DFT results

When Y2S2Se in No. 71 (lattice parameters set to Sc2S2Se values) is calculated with HSEsol, the calculated band gap is 1.84 eV.
When YCaS2 in No. 123 is calculated with DFT-LDA, the volume is 20.4 Å³ per atom.
When RhZrSi in No. 62 is calculated with PET-OMAD-S (machine-learned potential), the bulk modulus is 169 GPa.
We ran PBEsol+D4 on RbCsH2 in No. 160 and found that its volume is 26.5 Å³ per atom.
When Ti3S3Se2Te in No. 156 (lattice parameters set to Mo3S3Se2Te values) is calculated with TASK, the density of states within about 0.2 eV of the Fermi level is 0.498 states/eV per atom.
When Sr2SbCl in R-3m is calculated with r²SCAN, the hole mass (harmonic mean over directions) is 0.553 m_e.
When Zn3YAs3 in No. 194 is calculated with r²SCAN, the calculated smallest direct gap is 0.976 eV.
When GaCuC4P4 in No. 215 is calculated with r2SCAN+D3(BJ)-ATM, the mean electron mass is 1.36 electron masses.
We ran GGA-PBEsol on SnZr2Pb3O9 in No. 156 and found that its elastic Debye temperature is 351.0 K.
We ran GGA-PBEsol on NaIO3 in No. 173 (remark: doubtful: two programs disagree under PBEsol) and found that its lattice thermal conductivity along the c axis at 300 K is 1.403 W/(m K).
When GaAl2As2Sb in Cm is calculated with GGA-PBEsol, the longitudinal speed of sound in a polycrystal is 5.035 km/s, the transverse speed of sound in a polycrystal is 2.858 km/s and the elastic Debye temperature is 324.7 K.
We ran BLYP on YRu2RhB2 in Cmmm and found that its calculated band gap is 0.00 eV.
When Sn2HfSe4Te2 in No. 12 is calculated with HSE06+D3(BJ) (remark: doubtful: it relaxed to a cell whose proportions differ from the given one's by over 8%), the calculated band gap is 0.00 eV.
When Ga4NAs3 in No. 38 is calculated with r2SCAN-L, the volume is 19.8 Å³ per atom.
We ran r²SCAN on HfY2O5 in No. 15 and found that its density is 6.418 g/cm³, its mean distance to the nearest neighbour is 2.108 Å, its lattice constant a is 11.78 Å, its lattice constant b is 5.483 Å, its lattice constant c is 7.630 Å and its β of the conventional cell is 113.6 °.
We ran MS-PBEl on Zr3Ta3SiAs2 in P-62m (remark: doubtful: it includes the strain energy of another functional's geometry) and found that its energy of formation is -0.72 eV per atom.
We ran SevenNet-0 (machine-learned potential) on TaSi2 in No. 70 ([100]–[001] shear strain: +6.75%) and found that its energy relative to the unstrained cell is 12.95 meV/atom and its shear stress is 4.201 GPa.
We ran r²SCAN on BaAlGaSiSe6 in P1 and found that its mean electron mass is 0.44 electron masses.
We ran HSE on Zn2IrSr in No. 160 (-4.5% biaxial strain in (0001), no Poisson relaxation) (remark: without LO-TO splitting) and found that its top optical phonon is 278 cm⁻¹.
When Y4S2TeSeH4 in No. 12 is calculated with HSE, the calculated smallest direct gap is 2.718 eV.
When GaLa2Si3 in No. 25 is calculated with r²SCAN, the volume is 22.1 Å³ per atom.
We ran r²SCAN on WIn2Ba3O9 in No. 164 and found that its energy of formation is -2.61 eV per atom.
When Hf3NbRu2 in I-4m2 is calculated with GGA-PBEsol, the bulk modulus is 176 GPa.
We ran rSCAN on HfZr3O in Pm-3m and found that its energy of formation is -1.22 eV per atom.